Computed values

According to r2SCAN+rVV10, C9H12Cu2N8O3 (space group P-1) has a computed energy band gap of 1.70 eV.

According to HSE06, ThPbK2S4 (space group P2/m) has a computed energy band gap of 2.50 eV.

At the r2SCAN+rVV10 level, Sc2SrSe4 (space group Cmcm) shows a computed energy band gap of 0.85 eV.

According to HSE06, MgHgZn2Se4 (space group I-42m) has a computed energy band gap of 1.98 eV.